Crystal, Symmetry, System, Theory, Remark, low-frequency dielectric constant, experiment
beta-GaSe, P63/mmc, under +2.25% shear between [1-100] and [0001], PBE+D3(BJ), doubtful, 10.2, "unstrained GaSe (hexagonal, P63/mmc): static permittivity 10.6 (in the basal plane)"